{"compound": "L10 NiFe", "space_group": "P4/mmm", "method": "HSE03", "remark": "doubtful: it relaxed to a cell whose proportions differ from the given one's by over 8%", "calculated band gap Eg [eV]": 0.00}
{"compound": "rubidium hydrogen sulfide", "space_group": "P2_1/m", "system": "+1.5% biaxial strain in the (010) plane, other dimensions held", "method": "r²SCAN", "calculated band gap Eg [eV]": 3.60}